Simulation summary

- MFM capacitor at 0 V (ferroelectric: tetragonal P4mm BaTiO3 (001), both electrodes: Pt (001)), 17 cation layers with TiO2 termination, fcc Pt coherently strained to the film in-plane, ideal abrupt interfaces, single domain, full Hf substitution of the outermost cation plane at the top interface, polarization pointing to the top interface, plane 1 at the bottom interface: r2SCAN+rVV10 (remark: not checked against measurements) out-of-plane polar cation-anion offset in cation plane 13 0.15 Å, out-of-plane polar cation-anion offset in cation plane 14 0.13 Å, out-of-plane polar cation-anion offset in cation plane 15 0.15 Å, out-of-plane polar cation-anion offset in cation plane 16 0.11 Å, out-of-plane polar cation-anion offset in cation plane 17 0.34 Å
- (001)-oriented tetragonal P4mm PbTiO3 sandwiched between SrO-terminated SrRuO3(001) (bottom) and Ag(001) (top), with the electrodes shorted, 17 cation planes thick, ending in TiO2, cubic perovskite SrRuO3 and fcc Ag strained to fit the film, abrupt single-domain model, polarized away from the top interface, reached by spontaneous reversal from the opposite polarity, planes counted from the interface that the polarization points away from: r2SCAN+rVV10 (remark: not checked against measurements; the top electrode is strained by up to 5.0%) out-of-plane polar cation-anion offset in cation plane 13 0.25 Å, out-of-plane polar cation-anion offset in cation plane 14 0.31 Å, out-of-plane polar cation-anion offset in cation plane 15 0.24 Å, out-of-plane polar cation-anion offset in cation plane 16 0.29 Å, out-of-plane polar cation-anion offset in cation plane 17 0.19 Å